{"compound": "Al4Be4C5", "space_group": "P-3m1, no. 164", "system": "(0001) surface plane", "method": "r2SCAN meta-GGA", "surface energy [J/m^2]": 1.15}
{"compound": "Ti2GaSbO8", "space_group": "P2/c, no. 13", "system": "(010) surface plane", "method": "r2SCAN meta-GGA", "surface energy [J/m^2]": 1.29}